Simulation summary

formula; symmetry; case; functional; remark; result
trigonal Sn4Ni; P3_121; -; PBEsol+DMFT; -; "maximum dynamically screened moment of a d shell in the paramagnetic state 0.048 Bohr magnetons; maximum equal-time d-shell moment 0.970 Bohr magnetons; quasiparticle mass enhancement factor m*/mb 1.091"
D019 SnTi3; -; ε_biax = +2% in the (0001) plane, all other strains zero; r²SCAN; -; "average nearest-neighbor distance 2.935 Å; shortest Ti–X distance (X in the first shell) 2.927 Å; longest Ti bond length in the first coordination shell 3.051 Å"
Pd2Se3; R-3m; at 3 GPa; PBEsol+DMFT; -; "maximum dynamically screened moment of a d shell in the paramagnetic state 0.041 Bohr magnetons; maximum equal-time d-shell moment 0.914 Bohr magnetons; quasiparticle mass enhancement factor m*/mb 1.057"
monoclinic Ru2Cr; C2/m; ε_biax = +2.4% in the (001) plane, all other strains zero; GGA-PBEsol; -; "mean density of states in a window of roughly ±0.2 eV centred on EF 1.082 states/eV per atom; strain energy 29.47 meV per atom; mean in-plane stress σ∥ (positive = tensile) 15.56 GPa"
NaAl2TaO6; R-3; -; HSE; -; cell volume per atom 10.9 Å3/atom
K4Pt2Te3Se; Cm; +0.8% biaxial strain in the (100) plane; HSE; -; calculated E_gap 1.57 eV
tetragonal PbGa4Zn3Sr2; P-4m2; -; mBEEF; -; mean density of states in a window of roughly ±0.2 eV centred on EF 0.328 states/eV per atom
W2Mo2SSe7; P3m1; +1% biaxial strain in the (0001) plane; DFT-LDA; -; me* 0.66 m0
Mg2Hf2Nb; I4/mmm; -; PET-OMat-S (machine-learned potential); doubtful: it relaxed to a cell whose proportions differ from the given one's by over 8%; ΔEf 0.09 eV/atom
orthorhombic Sc4N2Te3; Pnma; uniaxially strained by +1.5% along [100]; HSE; -; calculated E_gap 1.68 eV
orthorhombic ZnHg2SSe2; Cmc2_1; -; Stillinger-Weber (force field); -; cell volume per atom 25.2 Å3/atom
hexagonal Pt5Ta; P-62m; -; BEEF-vdW; -; ΔEf -0.45 eV/atom